Calculated properties

adsorbed cyclo-CH2CH2CH2CH2CH2CH2CH2CH2 on the (100) surface of rhodium; r2SCAN+rVV10//rev-vdW-DF2 (remark: the same calculation in rev-vdW-DF2 missed its lab check on binding energies); harmonic free energy of adsorption at 10 Pa (200 °C): 0.01 eV; harmonic free energy of adsorption at 10 Pa (300 °C): 0.26 eV; harmonic free energy of adsorption at 10 Pa (400 °C): 0.51 eV
AlI adsorbed on Al-terminated Ni2Al3(10-11); rev-vdW-DF2 (remark: this method missed its lab check on binding energies); harmonic free energy of adsorption at 10 Pa (200 °C): -1.09 eV; harmonic free energy of adsorption at 10 Pa (300 °C): -0.84 eV; harmonic free energy of adsorption at 10 Pa (400 °C): -0.60 eV
Al(N,N'-dimethylacetamidinate)I2 fragment on Al/Sc-terminated Al3Sc(111), Me-amd: N,N'-dimethylacetamidinate; rev-vdW-DF2 (remark: this method missed its lab check on binding energies; an adsorbate has partly split; some starts fell apart, so it may be short-lived); harmonic free energy of adsorption at 10 Pa (300 °C): -0.24 eV; harmonic free energy of adsorption at 10 Pa (400 °C): 0.07 eV
CO adsorbed on Al/Cu-terminated η2-CuAl(001) (axes b < c < a); r2SCAN+rVV10//rev-vdW-DF2 (remark: the same calculation in rev-vdW-DF2 missed its lab check on binding energies); harmonic free energy of adsorption at 10 Pa (200 °C): 0.30 eV; harmonic free energy of adsorption at 10 Pa (300 °C): 0.52 eV; harmonic free energy of adsorption at 10 Pa (400 °C): 0.74 eV
(CH3)2NNH2(ads) on Pt(111); rev-vdW-DF2 (remark: this method missed its lab check on binding energies); harmonic free energy of adsorption at 10 Pa (200 °C): -0.42 eV; harmonic free energy of adsorption at 10 Pa (300 °C): -0.16 eV; harmonic free energy of adsorption at 10 Pa (400 °C): 0.10 eV
ScCl3 adsorbed on Sc/Si-terminated ScSi(010) (axes c < a < b); RPBE//rev-vdW-DF2 (remark: the same calculation in rev-vdW-DF2 missed its lab check on binding energies); harmonic free energy of adsorption at 10 Pa (200 °C): -1.50 eV; harmonic free energy of adsorption at 10 Pa (300 °C): -1.23 eV; harmonic free energy of adsorption at 10 Pa (400 °C): -0.96 eV
Al(N,N'-dimethylacetamidinate)(CH3)2 fragment on Al/Rh-terminated RhAl(110), Me-amd: N,N'-dimethylacetamidinate; r2SCAN+rVV10//rev-vdW-DF2 (remark: the same calculation in rev-vdW-DF2 missed its lab check on binding energies); harmonic free energy of adsorption at 10 Pa (200 °C): -0.22 eV; harmonic free energy of adsorption at 10 Pa (300 °C): 0.12 eV
Al(CH3)2F adsorbed on Al-terminated NiAl(100); optB88-vdW//rev-vdW-DF2 (remark: the same calculation in rev-vdW-DF2 missed its lab check on binding energies; some starts fell apart, so it may be short-lived); harmonic free energy of adsorption at 10 Pa (200 °C): -0.62 eV; harmonic free energy of adsorption at 10 Pa (300 °C): -0.36 eV; harmonic free energy of adsorption at 10 Pa (400 °C): -0.10 eV
CH3CHNCH3 on the Ni/Si-terminated NiSi(010) surface (b < a < c setting); r2SCAN+rVV10//rev-vdW-DF2 (remark: the same calculation in rev-vdW-DF2 missed its lab check on binding energies); harmonic free energy of adsorption at 10 Pa (200 °C): -1.16 eV; harmonic free energy of adsorption at 10 Pa (300 °C): -0.87 eV; harmonic free energy of adsorption at 10 Pa (400 °C): -0.58 eV
CuCl adsorbed on θ-CuAl2(101) (Al/Cu-terminated); optB88-vdW//rev-vdW-DF2 (remark: the same calculation in rev-vdW-DF2 missed its lab check on binding energies); harmonic free energy of adsorption at 10 Pa (200 °C): -2.25 eV; harmonic free energy of adsorption at 10 Pa (300 °C): -2.01 eV; harmonic free energy of adsorption at 10 Pa (400 °C): -1.78 eV
Al(N(CH3)2)2(CH3O) adsorbed on Al-terminated D023-ZrAl3(110); RPBE//rev-vdW-DF2 (remark: the same calculation in rev-vdW-DF2 missed its lab check on binding energies); harmonic free energy of adsorption at 10 Pa (200 °C): -0.04 eV; harmonic free energy of adsorption at 10 Pa (300 °C): 0.31 eV; harmonic free energy of adsorption at 10 Pa (400 °C): 0.66 eV
RuO4 on Al/Ru-terminated RuAl(110); optB88-vdW//rev-vdW-DF2 (remark: the same calculation in rev-vdW-DF2 missed its lab check on binding energies); harmonic free energy of adsorption at 10 Pa (200 °C): -5.33 eV; harmonic free energy of adsorption at 10 Pa (300 °C): -5.06 eV; harmonic free energy of adsorption at 10 Pa (400 °C): -4.79 eV
surface-bound CH3CHCH2 on silicon-terminated Mo5Si3(110); optB88-vdW//rev-vdW-DF2 (remark: the same calculation in rev-vdW-DF2 missed its lab check on binding energies); harmonic free energy of adsorption at 10 Pa (200 °C): -0.04 eV; harmonic free energy of adsorption at 10 Pa (300 °C): 0.23 eV; harmonic free energy of adsorption at 10 Pa (400 °C): 0.50 eV
SiH3OCH3 adsorbed on Si-terminated HfSi(210) (axes b < c < a); RPBE//rev-vdW-DF2 (remark: the same calculation in rev-vdW-DF2 missed its lab check on binding energies); harmonic free energy of adsorption at 10 Pa (200 °C): 0.59 eV; harmonic free energy of adsorption at 10 Pa (300 °C): 0.86 eV; harmonic free energy of adsorption at 10 Pa (400 °C): 1.13 eV
Al(acac)(CH3)2/Mo(111), acac: acetylacetonate; r2SCAN+rVV10//rev-vdW-DF2 (remark: the same calculation in rev-vdW-DF2 missed its lab check on binding energies); harmonic free energy of adsorption at 10 Pa (200 °C): -2.48 eV; harmonic free energy of adsorption at 10 Pa (300 °C): -2.15 eV; harmonic free energy of adsorption at 10 Pa (400 °C): -1.81 eV
CH2CNCCH on Co/Si-terminated CoSi2(110); r2SCAN+rVV10//rev-vdW-DF2 (remark: the same calculation in rev-vdW-DF2 missed its lab check on binding energies); harmonic free energy of adsorption at 10 Pa (200 °C): -3.01 eV; harmonic free energy of adsorption at 10 Pa (300 °C): -2.67 eV; harmonic free energy of adsorption at 10 Pa (400 °C): -2.34 eV
CHCCCH adsorbed on Ir(100); r2SCAN+rVV10//rev-vdW-DF2 (remark: the same calculation in rev-vdW-DF2 missed its lab check on binding energies); harmonic free energy of adsorption at 10 Pa (200 °C): -4.33 eV; harmonic free energy of adsorption at 10 Pa (300 °C): -4.04 eV; harmonic free energy of adsorption at 10 Pa (400 °C): -3.75 eV
RuCp2 adsorbed on Ru(0001); r2SCAN+rVV10//rev-vdW-DF2 (remark: the same calculation in rev-vdW-DF2 missed its lab check on binding energies); harmonic free energy of adsorption at 10 Pa (300 °C): -0.03 eV
Al(CH3)Cl2(ads) on Co(0001); RPBE//rev-vdW-DF2 (remark: the same calculation in rev-vdW-DF2 missed its lab check on binding energies; a bond is so stretched that an adsorbate may be little more than its pieces; some starts fell apart, so it may be short-lived); harmonic free energy of adsorption at 10 Pa (200 °C): 0.75 eV; harmonic free energy of adsorption at 10 Pa (300 °C): 1.00 eV; harmonic free energy of adsorption at 10 Pa (400 °C): 1.25 eV
CH3NH2 on Si/Ti-terminated Ti5Si3(0001); RPBE//rev-vdW-DF2 (remark: the same calculation in rev-vdW-DF2 missed its lab check on binding energies; the program warned about an electronic state); harmonic free energy of adsorption at 10 Pa (200 °C): 0.40 eV; harmonic free energy of adsorption at 10 Pa (300 °C): 0.64 eV; harmonic free energy of adsorption at 10 Pa (400 °C): 0.88 eV
CH3Br adsorbed on Si/Ti-terminated C54-TiSi2(131) (axes a < b < c); RPBE//rev-vdW-DF2 (remark: the same calculation in rev-vdW-DF2 missed its lab check on binding energies); harmonic free energy of adsorption at 10 Pa (200 °C): 0.73 eV; harmonic free energy of adsorption at 10 Pa (300 °C): 0.95 eV; harmonic free energy of adsorption at 10 Pa (400 °C): 1.16 eV
cyclo[C(CH3)(SiI3)CHCHCHCH] adsorbed on Si-terminated ZrSi2(021) (axes c < a < b); optB88-vdW//rev-vdW-DF2 (remark: the same calculation in rev-vdW-DF2 missed its lab check on binding energies); harmonic free energy of adsorption at 10 Pa (200 °C): 0.25 eV; harmonic free energy of adsorption at 10 Pa (300 °C): 0.58 eV; harmonic free energy of adsorption at 10 Pa (400 °C): 0.90 eV
SiBrI3 on the Mo/Si-terminated (110) surface of tetragonal MoSi2; rev-vdW-DF2 (remark: this method missed its lab check on binding energies); harmonic free energy of adsorption at 10 Pa (200 °C): -1.81 eV; harmonic free energy of adsorption at 10 Pa (300 °C): -1.53 eV; harmonic free energy of adsorption at 10 Pa (400 °C): -1.26 eV
Al[iPrNC(CH3)NiPr]I2 on the (110) face of CoAl exposing both Al and Co atoms, iPr-amd: N,N'-diisopropylacetamidinate; RPBE//rev-vdW-DF2 (remark: the same calculation in rev-vdW-DF2 missed its lab check on binding energies; an adsorbate has partly split); harmonic free energy of adsorption at 10 Pa (200 °C): 0.02 eV